DFT results

With v2-sregTM, we obtain for a (10-11) film of IrPd2Sn4 (about 11 Å thick (on the ordered crystal's own axes), with Pb for the outermost Sn) a density of states within about 0.2 eV of the Fermi level of 0.481 states/eV per atom.